Simulation summary

MACE-MPA-0 (machine-learned potential) gives tetragonal In4BiSb3 (space group I4mm, #107) a frequency of the lowest Γ-point optical mode (negative values denote imaginary frequencies) of 32.27 cm^-1.
PET-MAD-S 1.6 (machine-learned potential) gives cubic Zn2Si (space group Fm-3m, #225) (-1% (001) biaxial strain) a frequency of the lowest Γ-point optical mode (negative values denote imaginary frequencies) of 124.0 cm^-1.
DFT (r2SCAN) predicts that trigonal Ga5AlN2P4 (space group P3m1, #156) has a frequency of the lowest Γ-point optical mode (negative values denote imaginary frequencies) of 53.17 cm^-1.
hybrid DFT (HSE06) gives hexagonal MnAl2Si (space group P63/mmc, #194) a frequency of the lowest Γ-point optical mode (negative values denote imaginary frequencies) of 162.6 cm^-1.
HSE03 gives ε-Mn4N (at p = 12 GPa) a frequency of the lowest Γ-point optical mode (negative values denote imaginary frequencies) of 220.0 cm^-1.
hybrid DFT (HSE06) gives L12 TiAl3 (space group Pm-3m) (+4.5% shear strain between [110] and [001]) a frequency of the lowest Γ-point optical mode (negative values denote imaginary frequencies) of 259.4 cm^-1.
DFT (PBEsol) gives Co2FeAl (space group Fm-3m) (-3.6% uniaxial strain along [001]) a frequency of the lowest Γ-point optical mode (negative values denote imaginary frequencies) of 248.7 cm^-1.
DFT (PBEsol) gives columbite TiO2 (shear strain of +5.4% between the [001] and [100] directions) a frequency of the lowest Γ-point optical mode (negative values denote imaginary frequencies) of 141.9 cm^-1, a mean electronic dielectric constant ε∞ of 7.472 and an orientationally averaged refractive index in the long-wavelength limit of 2.733. Experimentally, unstrained TiO2 (phase not stated) has a refractive index of 2.71 (polymorph). Experimentally, unstrained TiO2 (rutile, P42/mnm) has an electronic permittivity of 7.3 (square of refractive index).
DFT (PBEsol) gives cubic CsK2Sb a frequency of the lowest Γ-point optical mode (negative values denote imaginary frequencies) of 50.16 cm^-1.
HSE06+D3(BJ) gives monoclinic SOCl2 (space group P21/m, #11) a frequency of the lowest Γ-point optical mode (negative values denote imaginary frequencies) of 35.91 cm^-1.
DFT (PBEsol) gives rhombohedral Sn3Si4C3 (space group R3m, #160) (+1% (0001) biaxial strain) a frequency of the lowest Γ-point optical mode (negative values denote imaginary frequencies) of 34.76 cm^-1.
DFT (r2SCAN) predicts that ScInGa2N4 (space group I-4) (on the lattice of YInGa2N4) has a frequency of the lowest Γ-point optical mode (negative values denote imaginary frequencies) of 156.3 cm^-1, a mean electronic dielectric constant ε∞ of 6.368, an orientationally averaged refractive index in the long-wavelength limit of 2.523 and a Δn (ne − no) of -0.050.
HISS predicts that tetragonal Y3PdZn2 (space group P4/mmm, #123) has a frequency of the lowest Γ-point optical mode (negative values denote imaginary frequencies) of 72.51 cm^-1.
DFT (r2SCAN) predicts that Ca2ThS4 (space group Cmmm) has a frequency of the lowest Γ-point optical mode (negative values denote imaginary frequencies) of 61.75 cm^-1, a mean electronic dielectric constant ε∞ of 4.505 and an orientationally averaged refractive index in the long-wavelength limit of 2.122.
HISS gives cubic Cu7Co (space group Fm-3m, #225) (remark: not the ground state) a frequency of the lowest Γ-point optical mode (negative values denote imaginary frequencies) of 107.1 cm^-1.
PET-OMat-S (machine-learned potential) gives NaInSeTe (space group R3m) a frequency of the lowest Γ-point optical mode (negative values denote imaginary frequencies) of 34.44 cm^-1.